DFT results

When the band of the O-H stretch of OH bonded to Si (one mode per cell) at the reacting site before the step O-SiMe3* + MoO2Cl2 → O-MoO2Cl* + SiMe3Cl (earlier: SiMe3(NMe2) binds at O-H and loses NMe2 as HNMe2) on hydroxylated (101) face of α-cristobalite SiO2 with 4.9 OH nm⁻² present as single silanols (1.6 nm² per periodic cell) is calculated with PBEsol (remark: not checked against measurements; rough, from few k-points), the IR intensity per cell summed over both in-plane directions is 250 km/mol.